fully H-terminated diamond (111), i.e. one H atop each top-layer C, ordered monolayer of the alkyne C12H5F17 (C-H* + R-C≡CH → C-CH=CHR*, R = 1H,1H,2H,2H-perfluorodecyl), surface density 2.61 molecules per nm², 1 in each cell | rev-vdW-DF2 (remark: this kind of calculation missed its lab check; such tilts were far too large) | θ_tilt of the chains (vs surface normal) 51 degrees